Simulation summary

a CuInP2S6-type monolayer of CuYP2Se6 (in a form with no polar shift, on the polar form's lattice) was studied in DFT (LDA) (remark: not checked against measurements), where its E_rel (reference: polar phase) equals 40.36 meV per 10-atom cell.